monoclinic NbTaO5 in No. 6, P = 2.5 GPa by HSE06@PBE -> calculated smallest direct gap 4.368 eV
trigonal lead metaantimonate in No. 162, P = 7.5 GPa by HSE06@PBE -> calculated smallest direct gap 3.508 eV